Calculated properties

| compound | symmetry | method | result |
|---|---|---|---|
| tetragonal MgRhPt2B | P4/mmm | r²SCAN | Rh 4d contribution to N(E_F) in states per eV per Rh atom 0.16; Pt 5d contribution to N(E_F) in states per eV per Pt atom 0.060; B 2p contribution to N(E_F) in states per eV per B atom 0.008 |
| orthorhombic Y3MnO7 | C222_1 | r2SCAN+U | G 84.7 GPa; Young's modulus 215 GPa; Poisson ratio 0.27; calculated density 5.20 g/cm³; bulk modulus B 155 GPa; universal anisotropy factor A_U 0.11 |
| tetragonal Ni6GaSi | P4/mmm | r²SCAN | reflectivity for light of wavelength 450 nm 64 %; reflectivity for light of wavelength 550 nm 68 %; reflectivity for light of wavelength 633 nm 69 %; reflectivity for light of wavelength 650 nm 70 % |
| Sc5Rh6Au | Immm | r²SCAN | imaginary dielectric function ε_2 (interband only) at 0.5 eV 55; imaginary dielectric function ε_2 (interband only) at 0.75 eV 42; imaginary dielectric function ε_2 (interband only) at 1 eV 40; imaginary dielectric function ε_2 (interband only) at 1.25 eV 36; imaginary dielectric function ε_2 (interband only) at 1.5 eV 27; imaginary dielectric function ε_2 (interband only) at 2 eV 14 |
| tetragonal Hf2PdH2 | I4/mmm | r²SCAN | Re ε_r at 633 nm wavelength -2.8; imaginary part of the dielectric function at 633 nm 9.8 |
| rhombohedral BaScSe2 | R-3m | r2SCAN+rVV10 | wavelength at the reflectance minimum 630 nm; R at the reflectance dip 6 % |
| orthorhombic Y2CoIrAl4 | Amm2 | r²SCAN | volume per atom 18.4 Å³/atom |
| RbSn2VBr8 | P-1 | r2SCAN+U+rVV10 | minimum vanadium–bromine bond distance d_min 2.52 angstrom; minimum tin–bromine bond distance d_min 2.72 angstrom; minimum rubidium–bromine bond distance d_min 3.41 angstrom |
| PbCo2(HPO4)(PO4)(OH)·H2O | P21/m | r2SCAN+U | calculated density 4.78 g/cm³ |
| orthorhombic LaPdAu2Zn2 | Cmmm | r²SCAN | DOS at the Fermi level (SOC included) 0.52 per eV per atom |
| monoclinic Y4RhTe3 | P2/c | r2SCAN+rVV10 | plasma energy 1.71 eV; Fermi velocity v_F (rms) 2.38 ×10⁵ m/s; interconnect figure of merit ρλ 42.0 ×10⁻¹⁶ Ω m²; lowest plasma frequency ω_p 1.47 eV; max. plasma freq. 1.93 eV; ρλ product along the best axis 33.2 ×10⁻¹⁶ Ω m² |
| monoclinic Ti4W2Ga3C3 | C2/c | r²SCAN | mean Ti Bader volume 9.4 Å3; mean W Bader volume 15.3 Å3; mean Ga Bader volume 19.1 Å3; mean C Bader volume 11.2 Å3 |
| orthorhombic Hf4PtGa3 | Pmm2 | r²SCAN | plasma energy 3.24 eV; Fermi velocity v_F (rms) 3.89 ×10⁵ m/s; interconnect figure of merit ρλ 19.3 ×10⁻¹⁶ Ω m²; lowest plasma frequency ω_p 1.91 eV; max. plasma freq. 4.07 eV; ρλ product along the best axis 12.3 ×10⁻¹⁶ Ω m² |
| Ra4CoRe2O12 | R-3m | r2SCAN+U | magnetic polarization J 0.13 T |
| trigonal HfTiN | P3m1 | r²SCAN | ΔE_f -1.35 eV atom⁻¹ |
| CoAuTe2 | R-3m | r²SCAN | volume per atom 24.5 Å³/atom |
| IrPt2Al3 | P4/mmm | r²SCAN | reflectivity for light of wavelength 450 nm 45 %; reflectivity for light of wavelength 550 nm 44 %; reflectivity for light of wavelength 633 nm 49 %; reflectivity for light of wavelength 650 nm 51 % |
| trigonal TlGaMo2O8 | P-3m1 | r²SCAN | ΔE_f -1.98 eV atom⁻¹ |
| monoclinic La4CoPd | C2/c | r²SCAN | ⟨μ_spin(Co)⟩ including induced moments 0.04 μB |
| tetragonal Mg2NiIn8 | P4/mmm | r²SCAN | principal EFG component V_zz at the Mg site 0.48 ×10²¹ V/m²; η_Q(Mg) 0.00; abs(C_Q) for Mg 2.29 MHz; highest zero-field quadrupole resonance frequency of the Mg nuclei 0.687 MHz; principal EFG component V_zz at the Ni site -0.04 ×10²¹ V/m²; η_Q(Ni) 0.00 |
| monoclinic KNa3WO5 | C2/m | r²SCAN | single-crystal elastic constant C44 13.2 GPa; single-crystal elastic constant C55 33.6 GPa; single-crystal elastic constant C66 49.1 GPa; single-crystal elastic constant C15 1.3 GPa; single-crystal elastic constant C25 -1.1 GPa; single-crystal elastic constant C35 0.4 GPa |
| tetragonal SrCoZnP | P4/nmm | r2SCAN+rVV10 | principal EFG component V_zz at the Sr site -6.16 ×10²¹ V/m²; η_Q(Sr) 0.00; abs(C_Q) for Sr 45.4 MHz; highest zero-field quadrupole resonance frequency of the Sr nuclei 7.57 MHz; principal EFG component V_zz at the Co site -1.54 ×10²¹ V/m²; η_Q(Co) 0.00 |
| tetragonal Nb2MoB2 | P4/mbm | r²SCAN | B–B nearest-neighbor distance 1.87 angstrom; minimum niobium–boron bond distance d_min 2.44 angstrom; minimum molybdenum–boron bond distance d_min 2.48 angstrom |
| rhombohedral Ag6Sn | R-3m | r²SCAN | Ag–Ag nearest-neighbor distance 2.79 angstrom; minimum silver–tin bond distance d_min 2.88 angstrom |